DFT results

HfRh6Si4 [P-6m2], neutral Si vacancy (9-fold site), relative to the pure elements, supercell of 33 atoms
functional: r²SCAN
remark: doubtful
ΔE_f: 3.87 eV

YCuP(110) surface [I41md], film thickness 6.9 Å
functional: r²SCAN
theoretical energy band gap: 0.00 eV

LiNbO2 [P63/mmc], Pt substituting for Nb, 1 in 8
functional: optB88-vdW
remark: doubtful: it includes the strain energy of another functional's geometry
substitution energy E_sub: 6.49 eV

Sc2N [R-3m], neutral N vacancy (site 2 of 2), 24-atom supercell, N-rich conditions
functional: PET-MAD-S 1.6 (machine-learned potential)
ΔE_f: 4.73 eV